Calculated properties

Cu2Ge4HfZr (P4mm) / DFT (r2SCAN) / Re εr at 633 nm wavelength: 3.9 / imaginary part of the dielectric function at 633 nm: 23
AlRh3 (P6_3/mmc) / DFT (r2SCAN) / Re εr at 633 nm wavelength: -15 / imaginary part of the dielectric function at 633 nm: 33
NbPRh (Pnma) / DFT (r2SCAN) / Re εr at 633 nm wavelength: 8.4 / imaginary part of the dielectric function at 633 nm: 26
Si2Y2Zn (P4/mbm) / DFT (r2SCAN) / Re εr at 633 nm wavelength: 8.1 / imaginary part of the dielectric function at 633 nm: 16
AlMnPd6 (P4/mmm) / DFT (r2SCAN) / Re εr at 633 nm wavelength: -1.1 / imaginary part of the dielectric function at 633 nm: 23
Al11RuSr (C2/m) / DFT (r2SCAN) / Re εr at 633 nm wavelength: -13 / imaginary part of the dielectric function at 633 nm: 32
Ag2InGa3 (R-3m) / DFT (r2SCAN) / Re εr at 633 nm wavelength: -34 / imaginary part of the dielectric function at 633 nm: 23
AlCu3Y2Zn4 (P-4m2) / DFT (r2SCAN) / Re εr at 633 nm wavelength: -12 / imaginary part of the dielectric function at 633 nm: 7.8
Ag3SrZn2 (Cmcm) / DFT (r2SCAN) / Re εr at 633 nm wavelength: -15 / imaginary part of the dielectric function at 633 nm: 15
AcPdGa (P-6m2) / DFT (r2SCAN) / Re εr at 633 nm wavelength: -12 / imaginary part of the dielectric function at 633 nm: 11
AsMg3Pd4 (R-3m) / DFT (r2SCAN) / Re εr at 633 nm wavelength: -4.4 / imaginary part of the dielectric function at 633 nm: 15
ScIrPtZn (F-43m) / DFT (r2SCAN) / Re εr at 633 nm wavelength: -6.7 / imaginary part of the dielectric function at 633 nm: 15
AsPrS (Pnma) / DFT (r2SCAN) / Re εr at 633 nm wavelength: 11 / imaginary part of the dielectric function at 633 nm: 11
AuCu3Pt (C2/c) / DFT (r2SCAN) / Re εr at 633 nm wavelength: -9.5 / imaginary part of the dielectric function at 633 nm: 18
NiSi (C2/m) / DFT (r2SCAN) / Re εr at 633 nm wavelength: 5.0 / imaginary part of the dielectric function at 633 nm: 17
CuMg3PdY3Zn (P-6) / DFT (r2SCAN) / Re εr at 633 nm wavelength: -8.6 / imaginary part of the dielectric function at 633 nm: 18
Mg5Sc (Cmmm) / DFT (r2SCAN) / Re εr at 633 nm wavelength: -11 / imaginary part of the dielectric function at 633 nm: 21
In6LaSr5 (Cmmm) / DFT (r2SCAN) / Re εr at 633 nm wavelength: -7.9 / imaginary part of the dielectric function at 633 nm: 18
CoGa8Tb2 (P4/mmm) / DFT (r2SCAN) / Re εr at 633 nm wavelength: -4.6 / imaginary part of the dielectric function at 633 nm: 32
YNi2Cu (R-3m) / DFT (r2SCAN) / Re εr at 633 nm wavelength: -4.8 / imaginary part of the dielectric function at 633 nm: 19
Ge3Ho3Ru2 (Cmcm) / DFT (r2SCAN) / Re εr at 633 nm wavelength: 3.8 / imaginary part of the dielectric function at 633 nm: 15
Al3Ge2La3 (Cmcm) / DFT (r2SCAN) / Re εr at 633 nm wavelength: 2.2 / imaginary part of the dielectric function at 633 nm: 17
RhZn3 (Pm-3m) / DFT (r2SCAN) / Re εr at 633 nm wavelength: -6.2 / imaginary part of the dielectric function at 633 nm: 6.4
Y2CoIrAl4 (Amm2) / DFT (r2SCAN) / Re εr at 633 nm wavelength: -0.37 / imaginary part of the dielectric function at 633 nm: 17
GeInPd6Sr2 (C2/m) / DFT (r2SCAN) / Re εr at 633 nm wavelength: 1.8 / imaginary part of the dielectric function at 633 nm: 17
Pt7Ga3 (C2/m) / DFT (r2SCAN) / Re εr at 633 nm wavelength: 1.9 / imaginary part of the dielectric function at 633 nm: 25
AlNb2Pt9 (P4/mmm) / DFT (r2SCAN) / Re εr at 633 nm wavelength: 15 / imaginary part of the dielectric function at 633 nm: 33
Au4YZn3 (R-3m) / DFT (r2SCAN) / Re εr at 633 nm wavelength: -17 / imaginary part of the dielectric function at 633 nm: 14
BaIn5Pd2 (Immm) / DFT (r2SCAN) / Re εr at 633 nm wavelength: -12 / imaginary part of the dielectric function at 633 nm: 19
Au6Cu6La (Immm) / DFT (r2SCAN) / Re εr at 633 nm wavelength: -10 / imaginary part of the dielectric function at 633 nm: 14
AlO2Ti4Zn (P-6m2) / DFT (r2SCAN) / Re εr at 633 nm wavelength: -0.62 / imaginary part of the dielectric function at 633 nm: 23
Au4Cd2Sr (I4/mmm) / DFT (r2SCAN) / Re εr at 633 nm wavelength: -13 / imaginary part of the dielectric function at 633 nm: 28